Computed values

ordered Hf0.5Zr0.5SnO4 (Immm); r²SCAN; crystal density: 7.067 g/cc; mean nearest-neighbor separation: 2.072 Å; cell parameter a: 6.420 Å; lattice parameter b: 6.788 Å; lattice constant c: 6.848 Å; average nearest-neighbor distance around Hf (CN = 6): 2.084 Å